HSEsol run on Ga3As2Sb (space group Pmn2_1) finished: theoretical smallest direct gap = 0.628 eV
rSCAN run on Al2AsSb (space group P-4m2), +2.4% (001) biaxial strain finished: theoretical smallest direct gap = 0.926 eV
HSE06 hybrid DFT run on LaBiO2Br2 (space group P4mm), at the lattice parameters of LaBiO2Cl2 finished: theoretical smallest direct gap = 3.425 eV
BLYP+D3 run on 4H-ZnS (space group P63mc), at 5 GPa finished: theoretical smallest direct gap = 2.772 eV; vs experimental value: ZnS (4H, P63mc) at ambient pressure: band gap 3.85 eV
DFT-LDA run on SnSbO2I (space group I4mm) finished: theoretical smallest direct gap = 1.814 eV
TPSSh run on CuHg2AlSe4 (space group I-42m) finished: theoretical smallest direct gap = 0.596 eV
evGW0@PBEsol run on ZnGa2SnN4 (space group I-42m) finished: theoretical smallest direct gap = 1.808 eV
M06-HF run on Cu2ZnSiS2Se2 (space group Fmm2) finished: theoretical smallest direct gap = 7.529 eV